DFT results

Q: What does TASK on r2SCAN geometries give for the P-4m2 phase of InAlP₂ with germanium substituted for 6.25% of its indium atoms (6.8×10²⁰ dopants per cm³) (ordered alloy, periodic array of neutral dopants, at the undoped r2SCAN lattice, no spin-orbit coupling) (remark: not checked against measurements)?
A: The theoretical mean in-gap impurity-band position ⟨EIB⟩ − E_VBM (majority spin) is 1.89 eV, the theoretical offset from the valence band maximum to the bottom of the majority-spin in-gap dopant band is 1.75 eV, the theoretical in-gap impurity band (IB) upper edge for majority spin (VBM = 0) is 1.97 eV, the occupancy of the majority-spin in-gap impurity band is 99 %, the fraction of the majority-spin in-gap impurity band localized on Ge is 29 % and the fraction of the majority-spin in-gap impurity band localized on the nearest neighbors of Ge is 45 %.

Task: estimate the TASK on r2SCAN geometries result for α-Ga2O3 (R-3c) with W on 6.25% of the Ga sites (2.6×10²¹ cm⁻³) (periodic array of neutral dopants, at the undoped r2SCAN lattice, no spin-orbit coupling) (remark: not checked against measurements).
Answer: theoretical mean in-gap impurity-band position ⟨EIB⟩ − E_VBM (majority spin) 3.79 eV, theoretical offset from the valence band maximum to the bottom of the majority-spin in-gap dopant band 3.73 eV, theoretical in-gap impurity band (IB) upper edge for majority spin (VBM = 0) 3.89 eV, occupancy of the majority-spin in-gap impurity band 100 %, fraction of the majority-spin in-gap impurity band localized on W 78 % and fraction of the majority-spin in-gap impurity band localized on the nearest neighbors of W 13 %